Computed values

ScNiGe [Pnma] | DFT (r2SCAN) | theoretical density 6.34 g/cm^3 | decomposition energy (negative if stable) -59 meV per atom | energy of cohesion 5.04 eV/atom | N(E$_F$) 0.43 per eV per atom
MgIn$_2$SnO$_6$ [R3] | DFT (r2SCAN) | shear modulus of elasticity 77 GPa | Young's modulus 199 GPa
MgZrBi [P4/nmm] | r²SCAN+rVV10 | shear modulus of elasticity 38 GPa | Young's modulus 97 GPa
LaPtCuSn$_2$ [P2$_1$/m] | DFT (r2SCAN) | calculated VBM–CBM gap 0.00 eV
Zr$_3$Rh$_5$ [Cmcm] | DFT (r2SCAN) | calculated VBM–CBM gap 0.00 eV
Ba$_2$Y$_2$O$_5$ [Pbam] | DFT (r2SCAN) | r2SCAN phonon thermal conductivity in the a direction at 300 K from Boltzmann transport theory 2.47 W/mK | phonon thermal conductivity along b at 300 K from r²SCAN Boltzmann transport calculations 2.23 W/mK | c-axis lattice thermal conductivity at 300 K from the Boltzmann transport equation with r2SCAN 2.55 W/mK | phonon MFP at 50% of cumulative κ$_L$ at 300 K from the Boltzmann transport equation with r2SCAN 21.1 nm | isotropic average of the lattice thermal conductivity tensor at 300 K without isotopic disorder (phonon Boltzmann equation, r2SCAN meta-GGA) 2.42 W/mK | four-phonon scattering fraction for heat-carrying modes at 300 K from the Boltzmann transport equation with r2SCAN 6.8 %
PtSbTe [P2$_1$3] | r²SCAN+rVV10 | cell volume per atom 23.8 Å³/atom
Ni$_{34}$Mn$_3$O$_{40}$ [I4/mmm] | r²SCAN+U | cell volume per atom 9.4 Å³/atom